First-principles data

crystal & functional & remark & result \\
\hline
P42/mnm MoO2(001) on P42/mnm IrO2(110) & r²SCAN+rVV10 & - & work of separation 1.78 J/m²; shortest distance across 1.97 Å; contact potential -1.04 eV \\
NiSb(101̄1)/AgLaOS(102) interface & r²SCAN+rVV10 & this method failed a lab check: work of separation & work of separation 1.54 J/m² \\
NiAl(110)/Ta-terminated TaN(0001) (ε-TaN type) & r²SCAN+rVV10 & - & work of separation 5.07 J/m²; work of adhesion (at most twice the metal's surface energy) 4.00 J/m²; contact angle 0 degrees; spacing 2.02 Å \\
Ir(111)/Rh(111) interface & r²SCAN+rVV10 & - & work of separation 5.68 J/m²; shortest distance across 2.68 Å; contact potential 0.407 eV \\
Al(111)/PtCoO₂(0001) interface & r²SCAN+rVV10 & - & work of separation 7.05 J/m²; shortest distance across 2.50 Å; contact potential -1.17 eV \\
BiFeO₃(112̄0)/ThO₂(110) interface & r²SCAN+rVV10 & - & work of separation 1.75 J/m²; shortest distance across 2.18 Å; interface dipole 1.46 eV \\
LaCu₂(101̄1)/ZnV₂O₆(101̄) interface & r²SCAN+rVV10 & this method failed a lab check: work of separation & work of separation 2.24 J/m² \\
Pm-3m CuAu3(111) on P63/mmc V2AlC(0001) & r²SCAN+rVV10 & - & work of separation 4.46 J/m²; shortest distance across 2.70 Å; contact potential 0.159 eV \\
Pt(111)/TiTe₂(0001) interface & r²SCAN+rVV10 & - & work of separation 1.48 J/m²; shortest distance across 2.56 Å; contact potential 0.842 eV \\
ZrB₁₂(100)/Cu(100) interface, fit 4 & r²SCAN+rVV10 & - & work of separation 2.88 J/m²; shortest distance across 2.18 Å; contact potential -0.648 eV \\
Pm(0001)/Ru₄Si₃(001) interface & r²SCAN+rVV10 & - & work of separation 3.47 J/m²; shortest distance across 2.54 Å; contact potential -1.24 eV \\
In(001)/NdBO₃(101) interface & r²SCAN+rVV10 & this method failed a lab check: work of separation & work of separation 0.533 J/m² \\